[DFT-r2SCAN] AgBCd₂S₄ (I-42m, #121): heat of formation = -0.56 eV atom⁻¹